Compound	Space group	Case	Theory	Remark	Substitution energy E_sub [eV]
orthorhombic RbKPtTe₂	#44	Na-on-Rb substitution (NaRb), 1 in 8	GGA-PBEsol	-	0.46
Nb3In	Pm-3n	Cu substituting for Nb, 1 in 24	MACE-MPA-0 (machine-learned potential)	-	0.73
tetragonal LaCuIrGe₂	#119	Co-on-Ir substitution (CoIr), 1 in 5	vdW-DF-C09	doubtful: it includes the strain energy of another functional's geometry	0.29
trigonal ordered Ba₀.₅Sr₀.₅AgP	#164	S-on-P substitution (SP), 1 in 8	r2SCAN+rVV10	-	-0.49